formula	space group	case	measured	functional	remark	heat of formation [eV/atom]
CaSrSn2O6	Amm2	-	-	RPBE	doubtful: it includes the strain energy of another functional's geometry	-1.88
In2GaFeTe6	P-6m2, no. 187	-	-	r²SCAN+rVV10	doubtful: it includes the strain energy of another functional's geometry	-0.11
Hf2Ti5N7	C2/m	C2/m order with 52% unlike pairs	-	PET-OMat-S (machine-learned potential)	-	-1.78
PbSnPBi	R3m	-	-	PBE	-	0.22
HfPtS4	P2/m, no. 10	-	-	PBE	doubtful: it includes the strain energy of another functional's geometry	-0.87
1T-platinum disulphide	P-3m1, no. 164	-	formation enthalpy = -26 kcal/mol (298 K)	r²SCAN+D3(BJ)	-	-0.52
ZrSiC2	P63mc	-	-	PBE+SOC	-	-0.04
indium monoantimonide	P4/mmm, no. 123	-	InSb (F-43m): formation enthalpy = -30.5 kJ/mol (298.15 K)	PET-OMat-S (machine-learned potential)	-	0.06
ScHgInC2	P-4m2, no. 115	-	-	PBE	-	0.89
SnNbGe2	P3m1	-	-	PET-OMAD-S (machine-learned potential)	-	0.52
NbNiSi	Pnma, no. 62	-	-	PBE	-	-0.72
pre-perovskite lead(II) titanate	I4/m, no. 87	-	PbTiO3 (distorted CaTiO3 type, P4mm): formation enthalpy = -286.5 kcal/mol, or -2.485 eV/atom (298 K)	SevenNet-l3i5 (machine-learned potential)	-	-2.32